Compound; Space group; Method; Surface formation energy [J/m2]
(100)-oriented orthorhombic ZrFeSi surface; Pnma; DFT-r2SCAN; 2.60